DFT results

formula; space group; system; functional; remark; result
AlTlBr4; #12; free-standing 2D crystal, 1L; vdW-DF-cx; -; directionally averaged hole effective mass (harmonic mean) 0.641 m_0
Al6P3SbAs2; C2; -; DFT (PBE); -; "directionally averaged hole effective mass (harmonic mean) 0.305 m_0; Hill-averaged shear modulus G_H 40.74 GPa; aggregate Young's modulus Y (VRH) 102.5 GPa; max. Γ phonon freq. (computed cell) 394.9 cm-1; mixing enthalpy with respect to P-4m2 Al2PSb and P-4m2 Al2PAs 4.970 meV per atom"
GaInSe2; #186; -; PBE+D3; -; directionally averaged hole effective mass (harmonic mean) 0.139 m_0
Mo4S6TeSe; -; free-standing 2D crystal; WC; -; directionally averaged hole effective mass (harmonic mean) 2.803 m_0
ZnSiCl6; -; free-standing 2D crystal; DFT-LDA; -; directionally averaged hole effective mass (harmonic mean) 1.465 m_0
SnMg2GeO6; #146; -; PBE+D3(BJ); -; "directionally averaged hole effective mass (harmonic mean) 2.207 m_0; max. Γ phonon freq. (computed cell) 641.9 cm-1; mixing enthalpy with respect to R32 MgGeO3 and R32 MgSnO3 -1.358 meV per atom"
MoWSe4; #51; free-standing 2D crystal, 2 monolayers; rev-vdW-DF2; -; directionally averaged hole effective mass (harmonic mean) 1.475 m_0
Sn4S3Se5; Pm; -; r2SCAN+D3(BJ); -; directionally averaged hole effective mass (harmonic mean) 0.726 m_0
Sn2GeZnO4; Pm; sheet, 2 layers; rVV10; -; directionally averaged hole effective mass (harmonic mean) 1.103 m_0
Mg6P3BrCl2; R32; -; DFT (PBEsol); -; "directionally averaged hole effective mass (harmonic mean) 0.611 m_0; Hill-averaged shear modulus G_H 16.94 GPa; aggregate Young's modulus Y (VRH) 45.58 GPa; max. Γ phonon freq. (computed cell) 316.5 cm-1; mixing enthalpy with respect to P-6m2 Mg2PCl and P-6m2 Mg2PBr 0.006 meV per atom; VRH Poisson's ratio 0.346"
GeSiO4; C2; -; r2SCAN meta-GGA; doubtful; directionally averaged hole effective mass (harmonic mean) 4.591 m_0
AlInO3; #161; -; PBE+D3; -; directionally averaged hole effective mass (harmonic mean) 2.698 m_0
2H-tungsten telluride; #194; free-standing 2D crystal, 4 monolayers; vdW-DF2; doubtful; directionally averaged hole effective mass (harmonic mean) 1.254 m_0
SnGeS2; #26; free-standing 2D crystal, 2 monolayers; DFT-LDA; -; directionally averaged hole effective mass (harmonic mean) 0.329 m_0
Zn4S2SeTe; Pm; -; r2SCAN meta-GGA; -; directionally averaged hole effective mass (harmonic mean) 0.330 m_0
CdZn3S2O2; Amm2; -; r2SCAN+D3(BJ); -; "directionally averaged hole effective mass (harmonic mean) 0.467 m_0; max. Γ phonon freq. (computed cell) 535.7 cm-1; mixing enthalpy with respect to Amm2 CdZn3O4 and Amm2 CdZn3S4 5.291 meV per atom"